Relaxed structures from a DFT study of Co at the coincidence interface of Cu(111) with Mo(110)

They can include metastable forms and reference structures, such as a clean host or a free molecule. Learned potentials proposed many of the starting structures, and made any amorphous part.

A periodic cell (CoCu119Mo64, net moment 1.9 μB), relaxed in r2SCAN with the first 36 atoms held:
184
Lattice="0 8.7579 0 -12.641 0 0 0 0.8356 21.565" pbc="T T T"
Mo -6.315 2.21 18.606
Mo -3.156 2.21 18.606
Mo -12.635 2.297 18.583
Mo -9.477 2.297 18.583
Mo -7.895 4.444 18.608
Mo -4.735 4.381 18.596
Mo -1.576 4.444 18.608
Mo -11.056 4.502 18.569
Mo -6.315 6.589 18.606
Mo -3.156 6.589 18.606
Mo -12.635 6.676 18.583
Mo -9.477 6.676 18.583
Mo -7.895 8.823 18.608
Mo -4.735 8.76 18.596
Mo -1.576 8.823 18.608
Mo -11.056 8.881 18.569
Cu -12.337 0.943 20.82
Cu -9.775 0.943 20.82
Cu -4.735 1.408 20.832
Cu -11.056 3.079 20.787
Cu -12.337 5.322 20.82
Cu -9.775 5.322 20.82
Cu -4.735 5.787 20.832
Cu -11.056 7.458 20.787
Cu -7.267 1.236 20.907
Cu -2.204 1.236 20.907
Cu -8.517 3.266 20.888
Cu -0.954 3.266 20.888
Cu -6.01 3.55 20.863
Cu -3.46 3.55 20.863
Cu -7.267 5.615 20.907
Cu -2.204 5.615 20.907
Cu -8.517 7.645 20.888
Cu -0.954 7.645 20.888
Cu -6.01 7.929 20.863
Cu -3.46 7.929 20.863
Cu -12.324 1.745 1.344
Cu -9.783 1.745 1.346
Cu -11.054 3.919 1.329
Cu -12.324 6.123 1.345
Cu -9.783 6.123 1.346
Cu -11.054 8.298 1.329
Cu -7.236 1.847 1.404
Cu -2.231 1.846 1.403
Cu -4.734 1.898 1.393
Cu -8.507 3.98 1.378
Cu -0.959 3.98 1.377
Cu -5.98 4.074 1.403
Cu -3.488 4.074 1.403
Cu -7.236 6.225 1.404
Cu -2.231 6.225 1.404
Cu -4.734 6.276 1.393
Cu -8.508 8.359 1.377
Cu -0.959 8.359 1.376
Cu -5.98 8.454 1.402
Cu -3.488 8.453 1.402
Cu -11.052 1.058 3.399
Cu -8.519 1.085 3.43
Cu -0.944 1.084 3.431
Cu -12.318 3.254 3.408
Cu -9.787 3.255 3.407
Cu -11.053 5.437 3.4
Cu -8.518 5.464 3.431
Cu -0.945 5.463 3.432
Cu -12.318 7.633 3.408
Cu -9.787 7.634 3.407
Cu -5.987 1.125 3.477
Cu -3.474 1.125 3.478
Cu -7.25 3.298 3.461
Cu -4.731 3.317 3.482
Cu -2.212 3.297 3.462
Cu -5.987 5.502 3.478
Cu -3.475 5.502 3.479
Cu -7.25 7.678 3.459
Cu -4.731 7.696 3.478
Cu -2.212 7.677 3.46
Cu -12.304 0.341 5.474
Cu -9.79 0.341 5.474
Cu -7.258 0.38 5.519
Cu -2.193 0.382 5.519
Cu -11.047 2.526 5.47
Cu -8.526 2.546 5.491
Cu -0.926 2.547 5.491
Cu -5.99 2.59 5.548
Cu -3.461 2.591 5.548
Cu -12.304 4.721 5.474
Cu -9.79 4.72 5.474
Cu -7.256 4.756 5.524
Cu -2.195 4.758 5.524
Cu -11.047 6.906 5.47
Cu -8.526 6.924 5.49
Cu -0.926 6.925 5.49
Cu -5.989 6.967 5.542
Cu -3.461 6.968 5.542
Cu -4.725 0.407 5.55
Cu -4.725 4.783 5.56
Cu -12.29 1.772 7.548
Cu -9.798 1.77 7.547
Cu -8.541 3.997 7.546
Cu -0.906 3.998 7.548
Cu -9.797 6.15 7.546
Cu -12.29 6.151 7.548
Cu -8.541 8.376 7.546
Cu -0.906 8.378 7.547
Cu -7.27 1.863 7.572
Cu -4.724 1.926 7.626
Cu -2.178 1.864 7.574
Cu -11.044 3.948 7.558
Cu -5.986 4.095 7.629
Cu -3.463 4.096 7.631
Cu -7.269 6.241 7.57
Cu -2.178 6.242 7.572
Cu -4.724 6.303 7.62
Cu -11.043 8.326 7.558
Cu -5.994 8.477 7.602
Cu -3.453 8.478 7.604
Cu -8.514 1.067 9.604
Cu -0.93 1.068 9.607
Cu -7.261 3.414 9.626
Cu -2.182 3.415 9.628
Cu -8.511 5.446 9.604
Cu -0.934 5.446 9.606
Cu -7.261 7.8 9.626
Cu -2.183 7.801 9.628
Cu -11.043 0.896 9.681
Cu -6 1.357 9.69
Cu -3.442 1.359 9.69
Cu -12.318 3.133 9.654
Cu -9.768 3.133 9.652
Cu -11.043 5.275 9.681
Cu -6.005 5.747 9.689
Cu -3.436 5.749 9.69
Cu -12.319 7.51 9.653
Cu -9.767 7.51 9.651
Cu -4.72 7.98 9.724
Co -4.72 3.629 9.848
Mo -7.883 2.233 11.902
Mo -4.725 2.185 11.931
Mo -1.563 2.237 11.904
Mo -11.042 2.296 11.918
Mo -6.31 4.387 11.923
Mo -3.139 4.39 11.925
Mo -12.625 4.472 11.91
Mo -9.46 4.469 11.908
Mo -7.887 6.615 11.902
Mo -4.725 6.555 11.942
Mo -1.56 6.618 11.905
Mo -11.043 6.676 11.917
Mo -9.463 8.848 11.907
Mo -6.303 8.761 11.93
Mo -3.145 8.764 11.931
Mo -12.622 8.851 11.909
Mo -6.313 2.221 14.144
Mo -3.145 2.221 14.144
Mo -12.63 2.267 14.127
Mo -9.469 2.267 14.128
Mo -7.891 4.433 14.136
Mo -4.728 4.394 14.146
Mo -1.566 4.434 14.136
Mo -11.049 4.466 14.129
Mo -12.63 6.646 14.129
Mo -9.468 6.646 14.129
Mo -6.309 6.597 14.142
Mo -3.148 6.597 14.143
Mo -11.049 8.845 14.129
Mo -7.889 8.81 14.133
Mo -4.729 8.779 14.148
Mo -1.569 8.811 14.133
Mo -7.89 2.247 16.379
Mo -4.73 2.214 16.386
Mo -1.57 2.248 16.38
Mo -11.05 2.283 16.365
Mo -6.312 4.414 16.385
Mo -3.148 4.415 16.386
Mo -12.632 4.463 16.369
Mo -9.469 4.462 16.369
Mo -7.89 6.628 16.379
Mo -4.73 6.593 16.384
Mo -1.571 6.63 16.38
Mo -11.051 6.662 16.364
Mo -12.632 8.842 16.369
Mo -9.469 8.841 16.369
Mo -6.31 8.793 16.383
Mo -3.15 8.794 16.384

A periodic cell (CoCu119Mo64, net moment 1.8 μB), relaxed in r2SCAN with the first 36 atoms held:
184
Lattice="0 8.7579 0 -12.641 0 0 0 0.8356 21.565" pbc="T T T"
Mo -6.315 2.21 18.606
Mo -3.156 2.21 18.606
Mo -12.635 2.297 18.583
Mo -9.477 2.297 18.583
Mo -7.895 4.444 18.608
Mo -4.735 4.381 18.596
Mo -1.576 4.444 18.608
Mo -11.056 4.502 18.569
Mo -6.315 6.589 18.606
Mo -3.156 6.589 18.606
Mo -12.635 6.676 18.583
Mo -9.477 6.676 18.583
Mo -7.895 8.823 18.608
Mo -4.735 8.76 18.596
Mo -1.576 8.823 18.608
Mo -11.056 8.881 18.569
Cu -12.337 0.943 20.82
Cu -9.775 0.943 20.82
Cu -4.735 1.408 20.832
Cu -11.056 3.079 20.787
Cu -12.337 5.322 20.82
Cu -9.775 5.322 20.82
Cu -4.735 5.787 20.832
Cu -11.056 7.458 20.787
Cu -7.267 1.236 20.907
Cu -2.204 1.236 20.907
Cu -8.517 3.266 20.888
Cu -0.954 3.266 20.888
Cu -6.01 3.55 20.863
Cu -3.46 3.55 20.863
Cu -7.267 5.615 20.907
Cu -2.204 5.615 20.907
Cu -8.517 7.645 20.888
Cu -0.954 7.645 20.888
Cu -6.01 7.929 20.863
Cu -3.46 7.929 20.863
Cu -12.33 1.743 1.345
Cu -9.79 1.743 1.347
Cu -11.059 3.918 1.329
Cu -12.33 6.122 1.345
Cu -9.79 6.122 1.347
Cu -11.059 8.297 1.329
Cu -7.243 1.844 1.404
Cu -2.237 1.844 1.402
Cu -4.741 1.895 1.392
Cu -8.514 3.978 1.379
Cu -0.965 3.978 1.377
Cu -5.987 4.072 1.403
Cu -3.494 4.071 1.401
Cu -7.243 6.223 1.403
Cu -2.237 6.223 1.401
Cu -4.741 6.275 1.391
Cu -8.515 8.357 1.378
Cu -0.965 8.356 1.376
Cu -5.987 8.451 1.403
Cu -3.494 8.45 1.401
Cu -11.065 1.055 3.401
Cu -8.532 1.082 3.431
Cu -0.956 1.08 3.432
Cu -12.329 3.251 3.408
Cu -9.801 3.252 3.409
Cu -11.066 5.433 3.401
Cu -8.532 5.461 3.431
Cu -0.956 5.46 3.431
Cu -12.329 7.631 3.409
Cu -9.8 7.631 3.408
Cu -5.999 1.12 3.477
Cu -3.486 1.119 3.476
Cu -7.264 3.294 3.459
Cu -4.743 3.313 3.479
Cu -2.224 3.292 3.459
Cu -6 5.499 3.475
Cu -3.486 5.498 3.474
Cu -7.264 7.674 3.459
Cu -4.743 7.693 3.479
Cu -2.223 7.672 3.459
Cu -12.323 0.336 5.478
Cu -9.81 0.336 5.476
Cu -7.277 0.376 5.519
Cu -2.209 0.373 5.519
Cu -11.068 2.521 5.475
Cu -8.547 2.542 5.492
Cu -0.944 2.538 5.492
Cu -6.008 2.584 5.543
Cu -3.477 2.581 5.543
Cu -12.324 4.714 5.478
Cu -9.811 4.716 5.476
Cu -7.278 4.755 5.519
Cu -4.743 4.78 5.548
Cu -2.21 4.751 5.515
Cu -11.067 6.9 5.474
Cu -8.546 6.921 5.492
Cu -0.943 6.919 5.49
Cu -6.009 6.964 5.541
Cu -3.477 6.963 5.54
Cu -4.741 0.403 5.553
Cu -9.825 1.766 7.549
Cu -8.567 3.997 7.547
Cu -0.933 3.981 7.549
Cu -9.823 6.144 7.548
Cu -8.565 8.376 7.546
Cu -12.319 1.758 7.557
Cu -2.208 1.845 7.584
Cu -7.294 1.864 7.572
Cu -4.743 1.921 7.628
Cu -11.072 3.938 7.562
Cu -6.021 4.097 7.599
Cu -3.478 4.088 7.6
Cu -12.317 6.138 7.556
Cu -7.293 6.244 7.571
Cu -2.2 6.226 7.566
Cu -4.747 6.297 7.614
Cu -11.07 8.317 7.562
Cu -0.929 8.362 7.551
Cu -6.015 8.478 7.602
Cu -3.476 8.474 7.609
Cu -0.979 1.032 9.62
Cu -8.536 1.076 9.607
Cu -9.797 3.134 9.648
Cu -7.29 3.421 9.629
Cu -2.227 3.37 9.619
Cu -0.973 5.41 9.616
Cu -8.537 5.453 9.605
Cu -9.793 7.514 9.647
Cu -2.217 7.744 9.612
Cu -7.287 7.8 9.626
Cu -11.072 0.887 9.687
Cu -6.024 1.357 9.691
Cu -12.356 3.109 9.663
Cu -4.761 3.598 9.716
Cu -11.071 5.266 9.685
Cu -6.029 5.739 9.694
Cu -3.476 5.703 9.678
Cu -12.35 7.488 9.666
Cu -4.746 7.953 9.715
Co -3.497 1.326 9.768
Mo -7.871 2.232 11.908
Mo -4.715 2.189 11.932
Mo -1.543 2.244 11.914
Mo -11.035 2.298 11.919
Mo -6.3 4.387 11.93
Mo -3.136 4.389 11.924
Mo -12.61 4.472 11.912
Mo -9.455 4.465 11.906
Mo -7.876 6.616 11.906
Mo -4.715 6.557 11.945
Mo -1.549 6.624 11.905
Mo -11.032 6.674 11.919
Mo -9.455 8.843 11.908
Mo -6.291 8.764 11.925
Mo -3.13 8.777 11.902
Mo -12.61 8.852 11.917
Mo -6.306 2.221 14.146
Mo -3.14 2.217 14.139
Mo -12.622 2.271 14.134
Mo -9.462 2.266 14.131
Mo -7.882 4.432 14.135
Mo -4.722 4.399 14.147
Mo -1.563 4.435 14.133
Mo -11.042 4.467 14.13
Mo -12.625 6.647 14.129
Mo -9.461 6.645 14.13
Mo -6.303 6.599 14.142
Mo -3.141 6.603 14.139
Mo -11.042 8.847 14.129
Mo -7.883 8.81 14.135
Mo -4.724 8.784 14.144
Mo -1.56 8.814 14.135
Mo -7.885 2.249 16.379
Mo -4.726 2.215 16.385
Mo -11.046 2.283 16.365
Mo -1.565 2.252 16.381
Mo -6.306 4.415 16.384
Mo -3.145 4.415 16.382
Mo -12.629 4.464 16.37
Mo -9.465 4.462 16.37
Mo -7.886 6.628 16.379
Mo -4.725 6.594 16.382
Mo -1.567 6.63 16.379
Mo -11.047 6.663 16.365
Mo -12.629 8.841 16.369
Mo -9.465 8.841 16.371
Mo -6.306 8.792 16.384
Mo -3.145 8.795 16.384

A periodic cell (CoCu119Mo64, net moment 1.8 μB), relaxed in r2SCAN with the first 36 atoms held:
184
Lattice="0 8.7579 0 -12.641 0 0 0 0.8356 21.565" pbc="T T T"
Mo -6.315 2.21 18.606
Mo -3.156 2.21 18.606
Mo -12.635 2.297 18.583
Mo -9.477 2.297 18.583
Mo -7.895 4.444 18.608
Mo -4.735 4.381 18.596
Mo -1.576 4.444 18.608
Mo -11.056 4.502 18.569
Mo -6.315 6.589 18.606
Mo -3.156 6.589 18.606
Mo -12.635 6.676 18.583
Mo -9.477 6.676 18.583
Mo -7.895 8.823 18.608
Mo -4.735 8.76 18.596
Mo -1.576 8.823 18.608
Mo -11.056 8.881 18.569
Cu -12.337 0.943 20.82
Cu -9.775 0.943 20.82
Cu -4.735 1.408 20.832
Cu -11.056 3.079 20.787
Cu -12.337 5.322 20.82
Cu -9.775 5.322 20.82
Cu -4.735 5.787 20.832
Cu -11.056 7.458 20.787
Cu -7.267 1.236 20.907
Cu -2.204 1.236 20.907
Cu -8.517 3.266 20.888
Cu -0.954 3.266 20.888
Cu -6.01 3.55 20.863
Cu -3.46 3.55 20.863
Cu -7.267 5.615 20.907
Cu -2.204 5.615 20.907
Cu -8.517 7.645 20.888
Cu -0.954 7.645 20.888
Cu -6.01 7.929 20.863
Cu -3.46 7.929 20.863
Cu -12.32 1.743 1.347
Cu -9.781 1.742 1.347
Cu -11.051 3.917 1.33
Cu -12.32 6.123 1.346
Cu -9.78 6.121 1.347
Cu -11.05 8.297 1.33
Cu -7.233 1.843 1.401
Cu -2.226 1.844 1.405
Cu -4.73 1.894 1.391
Cu -8.505 3.976 1.378
Cu -0.954 3.978 1.379
Cu -5.976 4.071 1.4
Cu -3.482 4.07 1.403
Cu -7.232 6.222 1.401
Cu -2.226 6.222 1.404
Cu -4.729 6.273 1.392
Cu -8.504 8.356 1.377
Cu -5.976 8.45 1.4
Cu -3.483 8.45 1.401
Cu -0.955 8.358 1.378
Cu -11.046 1.055 3.405
Cu -8.513 1.08 3.429
Cu -0.936 1.081 3.437
Cu -12.31 3.25 3.413
Cu -9.783 3.25 3.41
Cu -11.046 5.433 3.402
Cu -8.512 5.459 3.428
Cu -0.936 5.459 3.435
Cu -12.31 7.631 3.41
Cu -9.781 7.63 3.407
Cu -5.981 1.117 3.472
Cu -3.467 1.118 3.475
Cu -7.244 3.292 3.456
Cu -4.723 3.311 3.477
Cu -2.202 3.292 3.465
Cu -5.98 5.496 3.473
Cu -3.465 5.496 3.477
Cu -7.245 7.671 3.457
Cu -4.723 7.69 3.476
Cu -2.204 7.672 3.46
Cu -12.293 0.338 5.484
Cu -9.78 0.334 5.477
Cu -7.251 0.37 5.516
Cu -4.716 0.398 5.545
Cu -2.182 0.375 5.519
Cu -11.038 2.52 5.484
Cu -8.518 2.537 5.489
Cu -0.911 2.541 5.503
Cu -5.981 2.579 5.537
Cu -3.449 2.581 5.542
Cu -12.292 4.713 5.482
Cu -9.78 4.713 5.475
Cu -7.25 4.748 5.516
Cu -4.714 4.776 5.548
Cu -2.177 4.751 5.525
Cu -11.037 6.899 5.473
Cu -8.518 6.916 5.489
Cu -0.915 6.921 5.492
Cu -5.981 6.958 5.537
Cu -3.45 6.96 5.539
Cu -8.528 3.982 7.546
Cu -12.279 6.143 7.549
Cu -9.783 6.137 7.55
Cu -8.528 8.362 7.547
Cu -12.274 1.767 7.58
Cu -9.783 1.756 7.552
Cu -7.258 1.849 7.567
Cu -4.713 1.914 7.612
Cu -2.166 1.858 7.577
Cu -11.028 3.937 7.571
Cu -0.881 3.985 7.572
Cu -5.982 4.086 7.597
Cu -3.438 4.089 7.604
Cu -7.258 6.228 7.566
Cu -2.169 6.236 7.571
Cu -4.713 6.293 7.612
Cu -11.03 8.313 7.562
Cu -0.895 8.371 7.551
Cu -5.984 8.465 7.595
Cu -3.444 8.47 7.599
Cu -8.485 1.04 9.611
Cu -0.932 1.059 9.613
Cu -7.24 3.384 9.622
Cu -2.176 3.409 9.632
Cu -8.489 5.418 9.607
Cu -0.936 5.452 9.604
Cu -7.237 7.764 9.621
Cu -2.184 7.783 9.625
Cu -11.023 0.867 9.687
Cu -5.981 1.331 9.683
Cu -3.435 1.347 9.688
Co -12.299 3.113 9.747
Cu -9.755 3.109 9.655
Cu -4.71 3.579 9.72
Cu -11.039 5.264 9.681
Cu -5.984 5.708 9.682
Cu -3.439 5.721 9.69
Cu -12.313 7.504 9.654
Cu -9.748 7.486 9.659
Cu -4.71 7.959 9.717
Mo -7.897 2.24 11.907
Mo -4.729 2.181 11.945
Mo -1.573 2.243 11.912
Mo -11.049 2.29 11.91
Mo -6.311 4.39 11.929
Mo -3.152 4.39 11.935
Mo -12.631 4.467 11.886
Mo -9.473 4.469 11.901
Mo -7.89 6.613 11.904
Mo -4.731 6.565 11.944
Mo -1.57 6.619 11.906
Mo -11.047 6.682 11.919
Mo -9.465 8.846 11.909
Mo -6.31 8.767 11.927
Mo -3.151 8.77 11.929
Mo -12.626 8.852 11.908
Mo -6.313 2.221 14.143
Mo -3.153 2.219 14.147
Mo -12.635 2.272 14.127
Mo -9.469 2.267 14.132
Mo -7.892 4.434 14.133
Mo -4.733 4.4 14.148
Mo -1.575 4.434 14.136
Mo -11.051 4.463 14.124
Mo -12.634 6.644 14.126
Mo -9.473 6.645 14.128
Mo -6.314 6.6 14.144
Mo -3.15 6.601 14.143
Mo -11.053 8.847 14.129
Mo -7.893 8.812 14.134
Mo -4.733 8.779 14.149
Mo -1.572 8.813 14.133
Mo -7.893 2.249 16.378
Mo -4.732 2.216 16.385
Mo -1.573 2.249 16.381
Mo -11.053 2.284 16.365
Mo -6.314 4.415 16.384
Mo -3.15 4.417 16.385
Mo -12.634 4.463 16.369
Mo -9.472 4.464 16.371
Mo -7.893 6.628 16.378
Mo -4.732 6.594 16.385
Mo -1.571 6.629 16.38
Mo -11.053 6.662 16.363
Mo -12.634 8.842 16.367
Mo -9.472 8.841 16.37
Mo -6.313 8.794 16.385
Mo -3.151 8.794 16.386

A periodic cell (CoCu119Mo64, net moment 1.9 μB), relaxed in r2SCAN with the first 36 atoms held:
184
Lattice="0 8.7579 0 -12.641 0 0 0 0.8356 21.565" pbc="T T T"
Mo -6.315 2.21 18.606
Mo -3.156 2.21 18.606
Mo -12.635 2.297 18.583
Mo -9.477 2.297 18.583
Mo -7.895 4.444 18.608
Mo -4.735 4.381 18.596
Mo -1.576 4.444 18.608
Mo -11.056 4.502 18.569
Mo -6.315 6.589 18.606
Mo -3.156 6.589 18.606
Mo -12.635 6.676 18.583
Mo -9.477 6.676 18.583
Mo -7.895 8.823 18.608
Mo -4.735 8.76 18.596
Mo -1.576 8.823 18.608
Mo -11.056 8.881 18.569
Cu -12.337 0.943 20.82
Cu -9.775 0.943 20.82
Cu -4.735 1.408 20.832
Cu -11.056 3.079 20.787
Cu -12.337 5.322 20.82
Cu -9.775 5.322 20.82
Cu -4.735 5.787 20.832
Cu -11.056 7.458 20.787
Cu -7.267 1.236 20.907
Cu -2.204 1.236 20.907
Cu -8.517 3.266 20.888
Cu -0.954 3.266 20.888
Cu -6.01 3.55 20.863
Cu -3.46 3.55 20.863
Cu -7.267 5.615 20.907
Cu -2.204 5.615 20.907
Cu -8.517 7.645 20.888
Cu -0.954 7.645 20.888
Cu -6.01 7.929 20.863
Cu -3.46 7.929 20.863
Cu -12.324 1.741 1.346
Cu -9.785 1.741 1.348
Cu -11.054 3.916 1.33
Cu -12.324 6.121 1.346
Cu -9.784 6.121 1.347
Cu -11.054 8.295 1.331
Cu -7.239 1.841 1.403
Cu -2.231 1.841 1.403
Cu -4.735 1.892 1.39
Cu -8.51 3.975 1.379
Cu -0.959 3.975 1.377
Cu -5.982 4.069 1.4
Cu -3.488 4.069 1.4
Cu -7.238 6.221 1.403
Cu -2.231 6.22 1.402
Cu -4.735 6.271 1.391
Cu -8.51 8.355 1.379
Cu -5.981 8.448 1.401
Cu -3.488 8.448 1.4
Cu -0.959 8.355 1.377
Cu -11.054 1.051 3.405
Cu -8.523 1.077 3.433
Cu -0.944 1.075 3.434
Cu -12.317 3.247 3.412
Cu -9.791 3.248 3.411
Cu -11.054 5.43 3.403
Cu -8.522 5.456 3.431
Cu -0.944 5.455 3.432
Cu -12.318 7.626 3.412
Cu -9.79 7.627 3.412
Cu -5.991 1.113 3.473
Cu -3.475 1.113 3.473
Cu -7.254 3.288 3.458
Cu -4.733 3.307 3.475
Cu -2.212 3.288 3.459
Cu -5.991 5.492 3.473
Cu -3.475 5.492 3.473
Cu -7.254 7.668 3.458
Cu -4.733 7.686 3.476
Cu -2.212 7.667 3.458
Cu -12.304 0.33 5.485
Cu -9.795 0.329 5.485
Cu -7.264 0.366 5.518
Cu -4.728 0.393 5.543
Cu -2.193 0.367 5.517
Cu -11.05 2.514 5.482
Cu -8.533 2.532 5.494
Cu -0.925 2.533 5.494
Cu -5.994 2.574 5.537
Cu -3.462 2.575 5.537
Cu -12.305 4.709 5.48
Cu -9.794 4.708 5.48
Cu -7.264 4.744 5.516
Cu -2.192 4.745 5.516
Cu -4.728 4.772 5.542
Cu -11.05 6.896 5.481
Cu -8.531 6.912 5.492
Cu -0.926 6.913 5.492
Cu -5.994 6.954 5.537
Cu -3.462 6.955 5.537
Cu -8.544 3.979 7.548
Cu -12.29 1.748 7.571
Cu -9.804 1.747 7.569
Cu -7.273 1.845 7.568
Cu -2.181 1.845 7.57
Cu -4.728 1.908 7.61
Cu -11.047 3.926 7.569
Cu -0.909 3.978 7.55
Cu -5.997 4.083 7.593
Cu -3.458 4.082 7.594
Cu -12.294 6.13 7.557
Cu -9.801 6.13 7.554
Cu -7.273 6.224 7.567
Cu -2.182 6.223 7.569
Cu -4.727 6.287 7.61
Cu -11.047 8.313 7.587
Cu -8.546 8.357 7.55
Cu -0.908 8.356 7.552
Cu -5.997 8.461 7.595
Cu -3.457 8.461 7.596
Cu -8.5 1.043 9.61
Cu -0.954 1.038 9.613
Cu -7.247 3.391 9.618
Cu -2.205 3.386 9.618
Cu -8.502 5.419 9.61
Cu -0.952 5.414 9.615
Cu -7.251 7.768 9.619
Cu -2.201 7.763 9.619
Cu -5.996 1.331 9.685
Cu -3.455 1.328 9.683
Cu -12.334 3.111 9.663
Cu -9.761 3.114 9.658
Cu -4.725 3.574 9.714
Cu -11.047 5.253 9.692
Cu -5.996 5.712 9.684
Cu -3.454 5.709 9.682
Cu -12.332 7.481 9.662
Cu -9.762 7.484 9.657
Cu -4.725 7.953 9.716
Co -11.047 0.865 9.776
Mo -7.885 2.243 11.901
Mo -4.723 2.187 11.943
Mo -1.557 2.247 11.903
Mo -11.04 2.298 11.907
Mo -6.304 4.388 11.927
Mo -3.142 4.391 11.927
Mo -12.621 4.478 11.914
Mo -9.464 4.475 11.911
Mo -7.883 6.619 11.903
Mo -4.723 6.564 11.943
Mo -1.56 6.624 11.905
Mo -11.042 6.683 11.922
Mo -9.461 8.847 11.905
Mo -6.308 8.767 11.928
Mo -3.138 8.77 11.929
Mo -12.623 8.851 11.908
Mo -6.309 2.221 14.141
Mo -3.147 2.222 14.141
Mo -12.632 2.268 14.13
Mo -9.464 2.268 14.13
Mo -7.888 4.435 14.134
Mo -4.728 4.402 14.148
Mo -1.568 4.436 14.133
Mo -11.049 4.466 14.13
Mo -12.629 6.649 14.13
Mo -9.467 6.648 14.13
Mo -6.309 6.601 14.142
Mo -3.147 6.601 14.143
Mo -7.886 8.813 14.135
Mo -4.728 8.781 14.148
Mo -1.569 8.814 14.135
Mo -11.048 8.852 14.128
Mo -4.729 2.216 16.385
Mo -11.05 2.284 16.366
Mo -7.889 2.251 16.379
Mo -1.569 2.252 16.38
Mo -6.311 4.415 16.383
Mo -3.148 4.416 16.384
Mo -12.631 4.465 16.369
Mo -9.469 4.463 16.369
Mo -7.89 6.628 16.379
Mo -4.73 6.595 16.385
Mo -1.569 6.63 16.38
Mo -11.05 6.663 16.364
Mo -12.632 8.843 16.371
Mo -9.468 8.842 16.37
Mo -6.311 8.795 16.383
Mo -3.148 8.795 16.384
